GGA-PBEsol run on ordered Zr1.5Hf0.5N (Amm2, No. 38), keeping the Zr3TiN2 lattice finished: mean density of states in a window of roughly ±0.2 eV centred on EF = 0.504 states/eV per atom, orientationally averaged unscreened plasma frequency = 4.189 eV, ⟨ρλ⟩ (orientational average) = 13.05 10⁻¹⁶ Ω m²
r²SCAN+rVV10 run on Nb2MoCo (P4/mmm), +2.4% uniaxial strain along [001] finished: mean density of states in a window of roughly ±0.2 eV centred on EF = 0.623 states/eV per atom, mean magnitude of the group velocity on the Fermi surface = 3.864 10⁵ m/s, spin polarisation of the electronic states near the Fermi level = 48.95 %, maximum local spin moment = 1.622 μ_B
GGA-PBEsol run on AlCo2Si2 (P-3m1, No. 164) finished: mean density of states in a window of roughly ±0.2 eV centred on EF = 0.293 states/eV per atom, orientationally averaged unscreened plasma frequency = 4.474 eV, Drude ħω_p (ab-plane component) = 4.783 eV, ħω_p,c = 3.780 eV, ⟨ρλ⟩ (orientational average) = 14.01 10⁻¹⁶ Ω m², (ρλ)_ab = 12.03 10⁻¹⁶ Ω m²
rSCAN run on Sr2TiAlO6 (Fm-3m) finished: mean density of states in a window of roughly ±0.2 eV centred on EF = 0.435 states/eV per atom
GGA-PBEsol run on Pt3Mo5 (Cmmm, No. 65), keeping the Nb5Pt3 lattice finished: mean density of states in a window of roughly ±0.2 eV centred on EF = 1.022 states/eV per atom
HISS run on AuSrSi (P63/mmc, No. 194) finished: mean density of states in a window of roughly ±0.2 eV centred on EF = 0.568 states/eV per atom
GGA-PBEsol run on Al2Hf4CN (P-3m1, No. 164) finished: mean density of states in a window of roughly ±0.2 eV centred on EF = 0.363 states/eV per atom, shear modulus (VRH average) = 110.6 GPa, Young's modulus (Voigt–Reuss–Hill average) = 267.5 GPa, elastic stiffness constant C11 = 299.9 GPa, elastic stiffness constant C12 = 67.89 GPa, elastic stiffness constant C13 = 96.98 GPa
GGA-PBEsol run on D1a Ni4Mo finished: mean density of states in a window of roughly ±0.2 eV centred on EF = 1.030 states/eV per atom
AM05 run on Zn2AgAu2Ca (P-3m1, No. 164) finished: mean density of states in a window of roughly ±0.2 eV centred on EF = 0.332 states/eV per atom
HSE run on Nb3CN2 (Cm, No. 8) finished: mean density of states in a window of roughly ±0.2 eV centred on EF = 0.364 states/eV per atom
HSE run on La2GaNiB2N2 (P-4m2) finished: mean density of states in a window of roughly ±0.2 eV centred on EF = 0.259 states/eV per atom, shear modulus (VRH average) = 84.07 GPa, Young's modulus (Voigt–Reuss–Hill average) = 212.3 GPa, elastic stiffness constant C11 = 240.7 GPa, elastic stiffness constant C12 = 115.1 GPa, elastic stiffness constant C13 = 86.32 GPa
optPBE-vdW run on PdGeTe4 (P2/m, No. 10) finished: mean density of states in a window of roughly ±0.2 eV centred on EF = 0.550 states/eV per atom